DFT results

1. Si(111) covered by 1 ML H (one per top Si atom), etch step (*Si)3SiH + H2(g) → (*Si)2SiH2 + *SiH (H2 breaking the Si-Si back bond), 1.15 nm² surface cell: ωB97M-V//r2SCAN+rVV10 with a CCSD(T) cluster correction (remark: r2SCAN+rVV10 missed its lab check on barriers) E_a from the adsorbed state 3.14 eV, transition-state energy vs. reactants at infinite separation 3.11 eV, barrier height for the reverse reaction 2.28 eV
2. α-cristobalite SiO2(101) with 4.9 single silanols per nm², reaction O-SiH(NMe2)2* + O3 → O-SiH(NMe2)(NMeCH2-OOOH)* (oxidant's insertion; following O-H* + SiH(NMe2)3 → O-SiH(NMe2)2* + HNMe2; the grafted Si is bonded to one O of the surface), 1.63 nm² cell: HSE06-D3(BJ)//r2SCAN+rVV10 (remark: not checked against measurements; a higher saddle may lie on the way; one determinant describes ozone poorly; the saddle covers only a later part of the step; the saddle may be that of another motion) activation energy from the start of the reaction path 0.00 eV, saddle-point energy relative to the separated reactants -1.31 eV, reverse activation barrier E_a(rev) 0.99 eV, overall energy barrier (largest rise from any state to a later one) 0.00 eV